[revTPSS] NbTaW2Si2 (Fmm2) (remark: doubtful: it includes the strain energy of another functional's geometry): formation energy = -0.42 eV/atom
[LAK] MgZnIn2F6 (Fm-3m) (remark: doubtful: it includes the strain energy of another functional's geometry): formation energy = -2.79 eV/atom